crystal	case	theory	remark	result
CH3C(O)CC(CH2)O adsorbed on Mo(110)	-	RPBE//rev-vdW-DF2	the same calculation in rev-vdW-DF2 missed its lab check	formation energy (against CH4(g), H2O(g) and H2(g)) 5.40 eV
free-standing (100)-oriented anatase TiO₂ film (I41/amd, 3 cation layers thick)	before adsorption	r²SCAN+rVV10	the same calculation in HSE06 missed its lab check; it may have no barrier to the lower form; only metastable; the k-mesh can miss a band edge	ionisation energy (from the bulk band edge, mean of both faces) 7.07 eV